Calculated properties

Mo$_{2}$WO$_{6}$(100) (P4$_{2}$/mnm) was studied in r2SCAN+U+rVV10, where its surface energy equals 1.80 J/m².

Within DFT-r2SCAN, PdCuS$_{2}$(100) (Pmna) is found to have a surface energy of 0.71 J/m².

Within DFT-r2SCAN, SnZnRb$_{2}$S$_{4}$(101) (I$\bar{4}$) (remark: perhaps lowered by a distortion) is found to have a surface energy of 0.32 J/m².

Within DFT-r2SCAN, InCu$_{2}$O$_{4}$(001) (C2/m) is found to have a surface energy of 0.25 J/m².

Within DFT-PBEsol, Cu$_{5}$Y$_{12}$Sb(100) (Immm) is found to have a surface energy of 1.17 J/m².

The (001) surface plane of monoclinic Er3PdSn3 (C2/m, No. 12) was studied in DFT-r2SCAN, where its surface energy equals 1.06 J/m².

Al$_{2}$Ni$_{6}$Tb$_{3}$(310) (Im$\bar{3}$m) (spin-restricted) was studied in DFT-r2SCAN, where its surface energy equals 1.67 J/m².

hexagonal close-packed Zr(0001) was studied in r2SCAN+rVV10, where its surface energy equals 1.96 J/m². As measured, Zr (α (hcp), P63/mmc) has a mean surface energy of 1.9 J/m².

Within r2SCAN+rVV10, hcp Sc(0001) is found to have a surface energy of 1.51 J/m².

Within r2SCAN+rVV10, the (001) surface of Cr3C2 (Cmcm) is found to have a surface energy of 2.55 J/m².

The (100) surface of Sc2GeTe4 (C2/m) was studied in DFT-r2SCAN, where its surface energy equals 0.15 J/m².

The (210) surface of Ag2In2TeSe3 (C2) was studied in r2SCAN+rVV10, where its surface energy equals 0.47 J/m².

The (001) surface of Rb16Hg7ZnF32 (Pmmm) was studied in DFT-r2SCAN, where its surface energy equals 0.21 J/m².

Within DFT-r2SCAN, CoFe$_{6}$Ge(01$\bar{1}$5) (R$\bar{3}$m) is found to have a surface energy of 2.27 J/m².

Within DFT-r2SCAN, the (010) surface of Ba3Ti2O7 (Fmm2) is found to have a surface energy of 0.42 J/m².

Within DFT-r2SCAN, ZnTbCsSe$_{3}$(110) (Cmcm) is found to have a surface energy of 0.41 J/m².

Zr$_{6}$Hf$_{3}$O(130) (Cmc2$_{1}$) was studied in DFT-r2SCAN, where its surface energy equals 1.92 J/m².

AlHg$_{2}$CuS$_{4}$(102) (I$\bar{4}$) was studied in r2SCAN+rVV10, where its surface energy equals 0.58 J/m².

Within DFT-r2SCAN, GaZn$_{2}$Ca(211) (Amm2) is found to have a surface energy of 0.94 J/m².

Within DFT-r2SCAN, PtYAs(0001) (P6$_{3}$/mmc) is found to have a surface energy of 1.42 J/m².

zinc blende GaP(421) was studied in r2SCAN+rVV10, where its surface energy equals 1.23 J/m². As measured, GaP (zinc-blende, F-43m) has a surface energy of 1.9 J/m² ((110) face).

Within r2SCAN+rVV10, the (105) surface of AgCu2AsTe4 (I-42m) is found to have a surface energy of 0.48 J/m².

Within DFT-r2SCAN, SrS$_{3}$(100) (P$\bar{4}$2$_{1}$m) is found to have a surface energy of 0.42 J/m².

Within DFT-r2SCAN, R-Nb$_{2}$O$_{5}$(311) (C2/m) is found to have a surface energy of 0.61 J/m².

Cd$_{8}$Be$_{8}$Ge$_{16}$SbP$_{31}$(10$\bar{1}$) (P1) was studied in DFT-r2SCAN (remark: may be polar), where its surface energy equals 0.91 J/m².

Within DFT-r2SCAN, BeZn$_{2}$O$_{3}$(132) (Imm2) is found to have a surface energy of 1.17 J/m².

Within r2SCAN+rVV10, In$_{2}$AgPSe$_{2}$(001) (I$\bar{4}$m2) is found to have a surface energy of 0.33 J/m².

Within DFT-r2SCAN, Rh$_{5}$BaP$_{2}$(100) (Immm) is found to have a surface energy of 1.44 J/m².

GaSc$_{7}$Y$_{8}$O$_{24}$(021) (P$\bar{1}$) was studied in DFT-r2SCAN, where its surface energy equals 1.41 J/m².

Ra$_{3}$GeO$_{5}$(112) (I4/mcm) was studied in DFT-r2SCAN, where its surface energy equals 0.72 J/m².

Within DFT-r2SCAN, rock salt InAs(311) (Fm$\bar{3}$m) is found to have a surface energy of 0.47 J/m². In the lab, InAs (F-43m) shows a surface energy of 0.43 J/m² (single crystal, (110) face, indentation).

Mn$_{8}$Si$_{2}$B$_{3}$(001) (Pmmn) was studied in DFT-r2SCAN, where its surface energy equals 2.14 J/m².